Crystal	Space group	System	Theory	Remark	Result
Nb2Te3	P21/m	(010) surface, 7.2 Å film	r2SCAN+SOC	doubtful: it includes the strain energy of another functional's geometry	surface energy σ 0.67 J/m2
Cu2ZnSnS4	I-42m	Cr substituting for Zn, 1 in 5	mBEEF	-	calculated maximum bandgap in the neighbourhood of the Fermi energy 0.247 eV; calculated HOMO-LUMO gap 0.247 eV